Relaxed structures from a DFT study of pyridine adsorbed on bare Au(111)

They can include metastable forms and reference structures, such as a clean host or a free molecule. Learned potentials proposed many of the starting structures, and made any amorphous part.

A slab (Au64C5H5N), relaxed in r2SCAN+rVV10 with the first 32 atoms held:
75
Lattice="11.5975 0 0 -5.7987 10.0437 0 0 0 28" pbc="T T F"
Au 0 1.674 5
Au 2.899 1.674 5
Au 5.799 1.674 5
Au 8.698 1.674 5
Au -1.45 4.185 5
Au 1.45 4.185 5
Au 4.349 4.185 5
Au 7.248 4.185 5
Au -2.899 6.696 5
Au 0 6.696 5
Au 2.899 6.696 5
Au 5.799 6.696 5
Au -4.349 9.207 5
Au -1.45 9.207 5
Au 1.45 9.207 5
Au 4.349 9.207 5
Au 1.45 0.837 7.367
Au 4.349 0.837 7.367
Au 7.248 0.837 7.367
Au 10.148 0.837 7.367
Au 0 3.348 7.367
Au 2.899 3.348 7.367
Au 5.799 3.348 7.367
Au 8.698 3.348 7.367
Au -1.45 5.859 7.367
Au 1.45 5.859 7.367
Au 4.349 5.859 7.367
Au 7.248 5.859 7.367
Au -2.899 8.37 7.367
Au 0 8.37 7.367
Au 2.899 8.37 7.367
Au 5.799 8.37 7.367
Au 2.838 0.031 9.703
Au 5.745 0.035 9.71
Au 8.649 0.031 9.708
Au 11.542 0.031 9.719
Au 1.393 2.538 9.704
Au 4.293 2.543 9.718
Au 7.194 2.543 9.72
Au 10.097 2.54 9.708
Au -0.057 5.071 9.749
Au 2.848 5.056 9.711
Au 5.744 5.055 9.718
Au 8.641 5.054 9.712
Au 1.379 7.557 9.75
Au 4.295 7.568 9.71
Au 7.194 7.568 9.709
Au -1.491 7.557 9.75
Au -0.079 1.716 12.107
Au 2.817 1.72 12.112
Au 5.718 1.731 12.111
Au 8.621 1.72 12.108
Au -1.552 4.203 12.081
Au 1.399 4.199 12.073
Au 4.278 4.229 12.111
Au 7.16 4.23 12.111
Au -3.011 6.737 12.09
Au 2.85 6.737 12.09
Au 5.718 6.745 12.111
Au -4.433 9.254 12.106
Au -1.548 9.294 12.074
Au 1.386 9.288 12.08
Au 4.274 9.254 12.107
Au -0.083 6.746 12.158
N -0.074 6.744 14.481
H 0.15 4.697 14.56
H -0.297 8.79 14.566
C 0.053 5.598 15.158
C -0.197 7.887 15.162
C 0.063 5.554 16.543
C -0.196 7.928 16.547
H 0.168 4.601 17.046
H -0.298 8.879 17.053
C -0.065 6.74 17.251
H -0.061 6.739 18.334

A slab (Au64C5H5N), relaxed in r2SCAN+rVV10 with the first 32 atoms held:
75
Lattice="11.5975 0 0 -5.7987 10.0437 0 0 0 28" pbc="T T F"
Au 0 1.674 5
Au 2.899 1.674 5
Au 5.799 1.674 5
Au 8.698 1.674 5
Au -1.45 4.185 5
Au 1.45 4.185 5
Au 4.349 4.185 5
Au 7.248 4.185 5
Au -2.899 6.696 5
Au 0 6.696 5
Au 2.899 6.696 5
Au 5.799 6.696 5
Au -4.349 9.207 5
Au -1.45 9.207 5
Au 1.45 9.207 5
Au 4.349 9.207 5
Au 1.45 0.837 7.367
Au 4.349 0.837 7.367
Au 7.248 0.837 7.367
Au 10.148 0.837 7.367
Au 0 3.348 7.367
Au 2.899 3.348 7.367
Au 5.799 3.348 7.367
Au 8.698 3.348 7.367
Au -1.45 5.859 7.367
Au 1.45 5.859 7.367
Au 4.349 5.859 7.367
Au 7.248 5.859 7.367
Au -2.899 8.37 7.367
Au 0 8.37 7.367
Au 2.899 8.37 7.367
Au 5.799 8.37 7.367
Au 2.848 0.029 9.711
Au 5.743 0.032 9.719
Au 8.639 0.03 9.704
Au 11.546 0.034 9.712
Au 1.395 2.543 9.719
Au 4.298 2.541 9.711
Au 7.192 2.537 9.705
Au 10.092 2.542 9.718
Au -0.055 5.055 9.718
Au 2.844 5.05 9.712
Au 5.742 5.071 9.749
Au 8.645 5.053 9.71
Au -1.501 7.568 9.705
Au 1.394 7.569 9.705
Au 7.177 7.557 9.75
Au 4.307 7.557 9.75
Au -0.079 1.729 12.11
Au 2.823 1.718 12.107
Au 5.72 1.715 12.107
Au 8.617 1.718 12.112
Au -1.521 4.226 12.111
Au 1.363 4.226 12.11
Au 4.252 4.207 12.091
Au 7.194 4.195 12.076
Au -2.937 6.738 12.078
Au -0.079 6.745 12.112
Au 2.779 6.733 12.079
Au -4.417 9.28 12.091
Au -1.525 9.255 12.107
Au 1.368 9.254 12.107
Au 4.257 9.293 12.077
Au 5.717 6.743 12.156
N 5.72 6.737 14.477
H 7.47 5.652 14.554
H 3.97 7.82 14.562
C 6.698 6.127 15.154
C 4.74 7.34 15.158
C 6.733 6.097 16.538
C 4.703 7.356 16.543
H 7.546 5.59 17.041
H 3.889 7.858 17.049
C 5.717 6.723 17.247
H 5.716 6.718 18.33

A slab (Au64C5H5N), relaxed in r2SCAN+rVV10 with the first 32 atoms held:
75
Lattice="11.5975 0 0 -5.7987 10.0437 0 0 0 28" pbc="T T F"
Au 0 1.674 5
Au 2.899 1.674 5
Au 5.799 1.674 5
Au 8.698 1.674 5
Au -1.45 4.185 5
Au 1.45 4.185 5
Au 4.349 4.185 5
Au 7.248 4.185 5
Au -2.899 6.696 5
Au 0 6.696 5
Au 2.899 6.696 5
Au 5.799 6.696 5
Au -4.349 9.207 5
Au -1.45 9.207 5
Au 1.45 9.207 5
Au 4.349 9.207 5
Au 1.45 0.837 7.367
Au 4.349 0.837 7.367
Au 7.248 0.837 7.367
Au 10.148 0.837 7.367
Au 0 3.348 7.367
Au 2.899 3.348 7.367
Au 5.799 3.348 7.367
Au 8.698 3.348 7.367
Au -1.45 5.859 7.367
Au 1.45 5.859 7.367
Au 4.349 5.859 7.367
Au 7.248 5.859 7.367
Au -2.899 8.37 7.367
Au 0 8.37 7.367
Au 2.899 8.37 7.367
Au 5.799 8.37 7.367
Au 2.843 0.034 9.717
Au 5.744 0.035 9.719
Au 8.646 0.033 9.711
Au 11.539 0.028 9.703
Au 1.397 2.545 9.71
Au 4.294 2.545 9.718
Au 7.192 2.543 9.715
Au -0.07 5.049 9.749
Au 8.655 5.048 9.749
Au 2.845 5.058 9.709
Au 5.743 5.058 9.709
Au -1.502 7.569 9.71
Au 1.399 7.565 9.71
Au 4.291 7.565 9.719
Au 7.185 7.566 9.7
Au 10.09 2.564 9.75
Au -0.053 1.684 12.069
Au 2.827 1.72 12.111
Au 5.712 1.722 12.11
Au 8.601 1.698 12.09
Au 1.4 4.226 12.088
Au 4.267 4.236 12.112
Au 7.135 4.229 12.09
Au 2.819 6.743 12.108
Au 5.711 6.745 12.106
Au -3.002 6.792 12.066
Au -0.071 6.776 12.086
Au 4.267 9.248 12.107
Au -4.434 9.255 12.111
Au -1.53 9.268 12.109
Au 1.371 9.255 12.107
Au -1.536 4.237 12.157
N -1.497 4.27 14.483
H -0.545 2.446 14.577
H -2.441 6.101 14.552
C -0.928 3.273 15.168
C -1.988 5.317 15.154
C -0.824 3.289 16.549
C -1.923 5.41 16.534
H -2.331 6.28 17.031
H -0.352 2.459 17.059
C -1.328 4.378 17.246
H -1.256 4.422 18.326

A slab (Au64C5H5N), relaxed in r2SCAN+rVV10 with the first 32 atoms held:
75
Lattice="11.5975 0 0 -5.7987 10.0437 0 0 0 28" pbc="T T F"
Au 0 1.674 5
Au 2.899 1.674 5
Au 5.799 1.674 5
Au 8.698 1.674 5
Au -1.45 4.185 5
Au 1.45 4.185 5
Au 4.349 4.185 5
Au 7.248 4.185 5
Au -2.899 6.696 5
Au 0 6.696 5
Au 2.899 6.696 5
Au 5.799 6.696 5
Au -4.349 9.207 5
Au -1.45 9.207 5
Au 1.45 9.207 5
Au 4.349 9.207 5
Au 1.45 0.837 7.367
Au 4.349 0.837 7.367
Au 7.248 0.837 7.367
Au 10.148 0.837 7.367
Au 0 3.348 7.367
Au 2.899 3.348 7.367
Au 5.799 3.348 7.367
Au 8.698 3.348 7.367
Au -1.45 5.859 7.367
Au 1.45 5.859 7.367
Au 4.349 5.859 7.367
Au 7.248 5.859 7.367
Au -2.899 8.37 7.367
Au 0 8.37 7.367
Au 2.899 8.37 7.367
Au 5.799 8.37 7.367
Au 2.849 0.031 9.712
Au 5.742 0.027 9.705
Au 8.643 0.032 9.718
Au 11.543 0.032 9.719
Au 1.395 2.54 9.713
Au 7.196 2.542 9.71
Au 10.093 2.544 9.718
Au 5.729 5.047 9.749
Au -0.054 5.058 9.705
Au 8.649 5.058 9.704
Au -1.504 7.565 9.719
Au 1.391 7.563 9.704
Au 4.298 7.567 9.711
Au 7.198 7.563 9.711
Au 4.293 2.561 9.75
Au 2.858 5.046 9.751
Au -0.086 1.716 12.11
Au 2.803 1.697 12.093
Au 5.744 1.686 12.078
Au 8.627 1.716 12.111
Au -1.527 4.234 12.112
Au 1.331 4.223 12.082
Au 7.213 4.228 12.074
Au -2.973 6.744 12.107
Au -0.081 6.744 12.107
Au 2.808 6.782 12.078
Au 5.731 6.769 12.089
Au -1.528 9.248 12.107
Au -4.426 9.252 12.107
Au 1.369 9.252 12.112
Au 4.271 9.262 12.11
Au 4.267 4.229 12.156
H 6.083 3.226 14.546
N 4.306 4.266 14.478
H 2.534 5.313 14.572
C 5.325 3.719 15.148
C 3.34 4.886 15.163
C 5.419 3.775 16.529
C 3.359 4.986 16.544
H 6.265 3.319 17.026
H 2.555 5.5 17.054
C 4.419 4.422 17.241
H 4.464 4.486 18.321

A slab (Au64C5H5N), relaxed in rev-vdW-DF2 with the first 32 atoms held:
75
Lattice="11.688 0 0 -5.844 10.1221 0 0 0 28.2184" pbc="T T F"
Au 0 1.687 5.039
Au 2.922 1.687 5.039
Au 5.844 1.687 5.039
Au 8.766 1.687 5.039
Au -1.461 4.218 5.039
Au 1.461 4.218 5.039
Au 4.383 4.218 5.039
Au 7.305 4.218 5.039
Au -2.922 6.748 5.039
Au 0 6.748 5.039
Au 2.922 6.748 5.039
Au 5.844 6.748 5.039
Au -4.383 9.279 5.039
Au -1.461 9.279 5.039
Au 1.461 9.279 5.039
Au 4.383 9.279 5.039
Au 1.461 0.844 7.425
Au 4.383 0.844 7.425
Au 7.304 0.844 7.425
Au 10.227 0.844 7.425
Au 0 3.374 7.425
Au 2.922 3.374 7.425
Au 5.844 3.374 7.425
Au 8.766 3.374 7.425
Au -1.461 5.905 7.425
Au 1.461 5.905 7.425
Au 4.383 5.905 7.425
Au 7.304 5.905 7.425
Au -2.922 8.435 7.425
Au 0 8.435 7.425
Au 2.922 8.435 7.425
Au 5.844 8.435 7.425
Au 2.871 0.029 9.787
Au 5.788 0.032 9.794
Au 8.706 0.031 9.778
Au 11.637 0.034 9.787
Au 1.407 2.562 9.795
Au 4.332 2.562 9.787
Au 7.248 2.557 9.78
Au 10.172 2.562 9.793
Au -0.054 5.094 9.793
Au 2.867 5.089 9.788
Au 5.787 5.113 9.827
Au 8.713 5.092 9.784
Au -1.512 7.628 9.781
Au 1.406 7.628 9.78
Au 4.343 7.615 9.827
Au 7.233 7.615 9.827
Au -0.077 1.742 12.202
Au 2.846 1.732 12.199
Au 5.766 1.728 12.2
Au 8.685 1.732 12.203
Au 4.288 4.241 12.184
Au 7.252 4.229 12.166
Au -1.531 4.259 12.203
Au 1.376 4.259 12.202
Au -2.96 6.789 12.169
Au -0.078 6.797 12.203
Au 2.804 6.786 12.169
Au -1.536 9.326 12.2
Au 1.379 9.326 12.198
Au -4.451 9.35 12.183
Au 4.291 9.366 12.165
Au 5.763 6.795 12.266
N 5.769 6.808 14.604
H 7.493 5.661 14.689
H 4.045 7.958 14.683
C 6.737 6.177 15.287
C 4.811 7.459 15.284
C 6.783 6.174 16.678
C 4.788 7.503 16.674
H 7.589 5.647 17.187
H 3.989 8.045 17.181
C 5.791 6.849 17.385
H 5.801 6.866 18.476

A slab (Au64C5H5N), relaxed in vdW-DF2 with the first 32 atoms held:
75
Lattice="12.3119 0 0 -6.1559 10.6624 0 0 0 29.7248" pbc="T T F"
Au 0 1.777 5.308
Au 3.078 1.777 5.308
Au 6.156 1.777 5.308
Au 9.234 1.777 5.308
Au -1.539 4.443 5.308
Au 1.539 4.443 5.308
Au 4.617 4.443 5.308
Au 7.694 4.443 5.308
Au -3.078 7.109 5.308
Au 0 7.109 5.308
Au 3.078 7.109 5.308
Au 6.156 7.109 5.308
Au -4.617 9.774 5.308
Au -1.539 9.774 5.308
Au 1.539 9.774 5.308
Au 4.617 9.774 5.308
Au 1.539 0.889 7.821
Au 4.617 0.889 7.821
Au 7.694 0.889 7.821
Au 10.773 0.889 7.821
Au 0 3.554 7.821
Au 3.078 3.554 7.821
Au 6.156 3.554 7.821
Au 9.234 3.554 7.821
Au -1.539 6.22 7.821
Au 1.539 6.22 7.821
Au 4.617 6.22 7.821
Au 7.694 6.22 7.821
Au -3.078 8.886 7.821
Au 0 8.886 7.821
Au 3.078 8.886 7.821
Au 6.156 8.886 7.821
Au 3.034 0.031 10.298
Au 6.1 0.039 10.323
Au 9.163 0.036 10.291
Au 12.254 0.04 10.297
Au 1.481 2.699 10.316
Au 4.57 2.697 10.301
Au 7.634 2.696 10.298
Au 10.712 2.701 10.314
Au -0.062 5.367 10.313
Au 3.015 5.358 10.298
Au 9.178 5.358 10.294
Au -1.585 8.039 10.288
Au 1.473 8.043 10.286
Au 6.095 5.392 10.372
Au 4.569 8.025 10.368
Au 7.618 8.024 10.37
Au 4.483 4.449 12.839
Au 7.653 4.447 12.838
Au -3.074 7.141 12.806
Au 2.894 7.146 12.813
Au -4.687 9.887 12.821
Au 4.504 9.901 12.823
Au 2.999 1.826 12.868
Au 6.073 1.824 12.884
Au 9.134 1.83 12.901
Au -0.095 1.851 12.881
Au -1.611 4.479 12.894
Au 1.426 4.482 12.879
Au 6.053 7.145 12.882
Au -0.089 7.17 12.906
Au -1.618 9.829 12.882
Au 1.447 9.834 12.894
H 8.135 7.064 15.448
N 6.074 7.262 15.358
H 4.016 7.481 15.462
C 7.238 7.219 16.038
C 4.929 7.453 16.045
C 7.3 7.369 17.424
C 4.908 7.612 17.431
H -4.053 7.329 17.924
H 3.965 7.766 17.938
C 6.115 7.571 18.134
H 6.131 7.694 19.209
